Simulation summary

a free-standing (111) film of 5 cation layers cut from non-polar orthorhombic (Pbcn) Hf0.5Zr0.5O2, indexed on a 4.9 × 5.7 × 5.2 Å cell, Hf and Zr in alternate planes, with 1 HF taken up on each face per 48 Å² cell | r²SCAN+rVV10 (remark: not checked against measurements; it may have no barrier to the lower form; sensitive to the arrangement of H; only metastable) | mean bond length in cation layer 1 (counted from the face with the higher vacuum level) 2.059 Å | mean bond length in cation layer 2 (counted from the face with the higher vacuum level) 2.090 Å | mean bond length in cation layer 3 (counted from the face with the higher vacuum level) 2.088 Å | mean bond length in cation layer 4 (counted from the face with the higher vacuum level) 2.089 Å | mean bond length in cation layer 5 (counted from the face with the higher vacuum level) 2.061 Å